Computed values

Task: estimate the HSE result for the (100) surface of SrNi2Si2N in I4/mmm (5.7 Å film) (remark: doubtful: it includes the strain energy of another functional's geometry).
Answer: γ_surf 1.43 J/m2

Task: estimate the r2SCAN+rVV10 result for the (1 0 1) facet of CoRu2Sc3 in P4/mmm (11.9 Å thick film) (remark: doubtful: it includes the strain energy of another functional's geometry).
Answer: γ_surf 2.51 J/m2

Q: What does PBEsol+D3(BJ) give for the (0 1 0) facet of HIOSr in Pnma (8.4 Å thick film) (remark: doubtful: it includes the strain energy of another functional's geometry)?
A: The γ_surf is 0.68 J/m2.

Q: What does HSE give for the (0 1 0) facet of AlAsGaSb in Cm (10.6 Å thick film) (remark: doubtful: it includes the strain energy of another functional's geometry)?
A: The γ_surf is 0.39 J/m2.

Q: What does TM give for the (10-10) surface of MoCr2 in P63/mmc (12.4 Å film) (remark: doubtful: it includes the strain energy of another functional's geometry)?
A: The γ_surf is 3.51 J/m2.

Q: What does GGA-PBEsol give for the (11-20) facet of CoCu5Ni2 in R3m (5.0 Å thick film)?
A: The γ_surf is 2.27 J/m2.

Task: estimate the r²SCAN result for the (1 1 0) facet of FeHfMgSc in P4mm (4.3 Å thick film).
Answer: γ_surf 1.40 J/m2

Q: What does HSE give for the (1 0 1) facet of Ga4Mn2Y in I4/mmm (8.0 Å thick film) (remark: doubtful: it includes the strain energy of another functional's geometry)?
A: The γ_surf is 0.77 J/m2.

Task: estimate the r²SCAN result for the (1 0 0) facet of OSbYZn in P4/nmm (8.1 Å thick film).
Answer: γ_surf 0.79 J/m2

Task: estimate the r²SCAN result for the (1 1 0) facet of CaIn4Zn in Cmcm (8.6 Å thick film).
Answer: γ_surf 0.59 J/m2

Q: What does PET-OMat-S (machine-learned potential) give for the (001) surface of Pt2Cu5 in C2/c (6.8 Å film)?
A: The γ_surf is 1.86 J/m2.

Q: What does r²SCAN give for the (11-20) facet of AsHf4PSb2 in P-3m1 (9.5 Å thick film)?
A: The γ_surf is 1.56 J/m2.

Q: What does HSE give for the (1 1 0) facet of Al5Ni2Pt2Ru in P4mm (4.2 Å thick film) (remark: doubtful: it includes the strain energy of another functional's geometry)?
A: The γ_surf is 1.73 J/m2.

Task: estimate the WC result for the (0 0 1) facet of Mo6Nb2W in C2/m (9.8 Å thick film) (remark: doubtful: it includes the strain energy of another functional's geometry).
Answer: γ_surf 3.35 J/m2

Task: estimate the TM result for the (1 0 0) facet of In2PtSc in I4/mmm (11.2 Å thick film) (remark: doubtful: it includes the strain energy of another functional's geometry).
Answer: γ_surf 1.22 J/m2

Task: estimate the r²SCAN result for the (11-20) facet of F6GaLiTl2 in P-3m1 (8.8 Å thick film).
Answer: γ_surf 0.14 J/m2

Q: What does HSE give for the (1 0 0) facet of Al2As3In3P2 in Imm2 (4.1 Å thick film)?
A: The γ_surf is 0.55 J/m2.

Q: What does r²SCAN give for the (110) surface of Ba3Au2Ge4 in C2/m (8.3 Å film)?
A: The γ_surf is 0.65 J/m2.

Task: estimate the vdW-DF3-opt1 result for the (11-20) facet of CaGeZn in P63/mmc (6.4 Å thick film) (remark: doubtful: it includes the strain energy of another functional's geometry).
Answer: γ_surf 1.21 J/m2

Q: What does r2SCAN+SOC give for the (1 0 0) facet of AsLaRu2Si in I4mm (6.3 Å thick film) (remark: doubtful: it includes the strain energy of another functional's geometry)?
A: The γ_surf is 1.90 J/m2.

Task: estimate the HSE result for the (1 0 0) facet of BGa2N2P in Imm2 (9.6 Å thick film).
Answer: γ_surf 1.17 J/m2

Task: estimate the vdW-DF2 result for the (110) surface of Ti8N3O2 in C2/m (15.1 Å film) (remark: doubtful: it includes the strain energy of another functional's geometry).
Answer: γ_surf 1.69 J/m2

Q: What does MACE-MPA-0 (machine-learned potential) give for the (10-11) facet of dititanium nitride (Ti2N) in P-31m (6.5 Å thick film)?
A: The γ_surf is 2.25 J/m2.

Task: estimate the r²SCAN result for the (11-20) facet of AgAuCs2Te2 in P-6m2 (4.7 Å thick film).
Answer: γ_surf 0.17 J/m2